DFT results

crystal	case	functional	remark	result
initially bare Mo(211), after adsorbing 4.1 N per nm²	0.97 nm² cell	r2SCAN+rVV10	a rebuilt layer, which a real surface needn't reach; r2SCAN+rVV10's magnetism here may be an artefact	mean Bader charge before the modification (surface Mo bonded to 1 N of the added atoms) -0.02 e; mean Bader charge after the modification (surface Mo bonded to 1 N of the added atoms) 0.33 e; mean length of the intact back bonds to Mo before the modification (surface Mo bonded to 1 N of the added atoms) 2.690 Å; mean length of the intact back bonds to Mo after the modification (surface Mo bonded to 1 N of the added atoms) 2.738 Å
GaN(0001) with three F for every four top Ga atoms, after adsorption of 7.6 HF per nm²	1.05 nm² surface cell	r2SCAN+rVV10	a rebuilt layer, which a real surface needn't reach; the polar slab has an unscreened field	mean Bader charge before the modification (surface F bonded to 1 H of the added atoms) -0.75 e; mean Bader charge after the modification (surface F bonded to 1 H of the added atoms) -0.77 e
Si0.5Ge0.5(100)-(2×1), with one H on each dimer atom, after adsorbing 3.3 HCl per nm²	1.23 nm² surface cell	r2SCAN+rVV10	a rebuilt layer, which a real surface needn't reach; one random arrangement of the alloy	mean Bader charge before the modification (lifted surface Si bonded to 3 Cl of the added atoms) 0.76 e
initially bare ZrN(100), after adsorbing 9.5 H per nm²	0.84 nm² cell	r2SCAN+rVV10	-	mean Bader charge before the modification (surface Zr bonded to 2 H of the added atoms) 1.99 e; mean Bader charge after the modification (surface Zr bonded to 2 H of the added atoms) 2.24 e; mean length of the intact back bonds to N before the modification (surface Zr bonded to 2 H of the added atoms) 2.268 Å; mean length of the intact back bonds to N after the modification (surface Zr bonded to 2 H of the added atoms) 2.321 Å
initially bare anatase TiO2(001), after adsorbing 10.9 HBr per nm²	1.28 nm² cell	r2SCAN+rVV10	a lower structure may exist; a rebuilt layer, which a real surface needn't reach; the starting surface has a lower form	mean Bader charge before the modification (lifted surface O bonded to 2 H of the added atoms) -1.10 e; mean Bader charge after the modification (lifted surface O bonded to 2 H of the added atoms) -1.21 e
SrO-terminated tetragonal SrTiO3 (001), originally clean, after adsorbing 0.8 HBr per square nanometre	1.21 nm² surface cell	r2SCAN+rVV10	-	mean Bader charge before the modification (surface O bonded to 1 H of the added atoms) -1.39 e; mean Bader charge after the modification (surface O bonded to 1 H of the added atoms) -1.39 e; mean length of the intact back bonds to Sr, Ti before the modification (surface O bonded to 1 H of the added atoms) 2.475 Å; mean length of the intact back bonds to Sr, Ti after the modification (surface O bonded to 1 H of the added atoms) 2.451 Å
initially bare rutile SnO2(110), after replacing 3.1 O per nm² by S	1.29 nm² surface cell	r2SCAN+rVV10	sensitive to the slab's thickness	mean Bader charge before the modification (surface Sn bonded to 1 S of the added atoms) 2.56 e; mean Bader charge after the modification (surface Sn bonded to 1 S of the added atoms) 2.40 e; mean length of the intact back bonds to O before the modification (surface Sn bonded to 1 S of the added atoms) 2.086 Å; mean length of the intact back bonds to O after the modification (surface Sn bonded to 1 S of the added atoms) 2.088 Å
H-terminated 4H-SiC(0001) (one H per top Si) with 9.2 H per nm² replaced by I	0.98 nm² surface cell	r2SCAN+rVV10	a rebuilt layer, which a real surface needn't reach; on the hexagonally stacked one of this polytype's two terraces	mean Bader charge before the modification (surface Si bonded to 1 I of the added atoms) 2.87 e; mean Bader charge after the modification (surface Si bonded to 1 I of the added atoms) 2.63 e; mean length of the intact back bonds to C before the modification (surface Si bonded to 1 I of the added atoms) 1.879 Å; mean length of the intact back bonds to C after the modification (surface Si bonded to 1 I of the added atoms) 1.863 Å